First-principles data

With HSE06 ΔSCF on r2SCAN geometries, we obtain for a Zn atom (with a share of the trapped electrons; neighbours O at 2.03, 2.04 and 2.13 Å; nearest metal Zn at 2.61 Å; 2.01 Å from the defect) at an O vacancy holding one H (charge -1; as H on metal; the missing O was bonded to 4 Zn; nearest metals Zn at 1.9 Å, Zn at 2.0 Å, Zn at 2.1 Å, Zn at 2.2 Å and Zn at 3.4 Å) in amorphous Ga-Zn oxide (Ga:Zn = 1:5) (remark: not checked against measurements; a learned potential made the glass; it may ionize in a larger cell; metals trap two of the electrons, and in HSE06 such forms are almost never as stable as charge +1; without the cell's charged background, about 0.2 eV higher per unit of positive charge) a Zn 2p XPS binding energy shift vs. the mean over Zn atoms in the defect-free film of -0.50 eV.
With r2SCAN ΔSCF, we obtain for a Zn atom (neighbours O at 1.94, 2.03, 2.04 and 2.47 Å; H at 1.60 Å; nearest metal Zn at 2.92 Å; 1.6 Å from the defect) at interstitial H (charge -1; as H on metal; nearest metals Zn at 1.6 Å, Zn at 2.0 Å, Zn at 2.4 Å, Ga at 2.5 Å and Ga at 2.9 Å) in amorphous ternary oxide containing gallium and zinc in a mole ratio of 1 to 2 (remark: not checked against measurements; a learned potential made the glass; usually not the lowest form at this charge; includes a lasting rearrangement of the glass; without the cell's charged background, about 0.2 eV higher per unit of positive charge) a Zn 2p XPS binding energy shift vs. the mean over Zn atoms in the defect-free film of -0.12 eV.
With HSE06 ΔSCF on r2SCAN geometries, we obtain for a Zn atom (with a share of the trapped electrons; neighbours O at 1.90, 1.93, 1.96 and 2.20 Å; nearest metal Zn at 2.92 Å; 2.23 Å from the defect) at an O vacancy (charge 0; the missing O was bonded to 2 In and 2 Zn; nearest metals Zn at 2.1 Å, Zn at 2.2 Å, In at 2.3 Å, In at 2.6 Å and Zn at 3.3 Å) in amorphous ternary oxide containing indium and zinc in a mole ratio of 1 to 2 (remark: not checked against measurements; a learned potential made the glass) a Zn 2p XPS binding energy shift vs. the mean over Zn atoms in the defect-free film of 0.08 eV.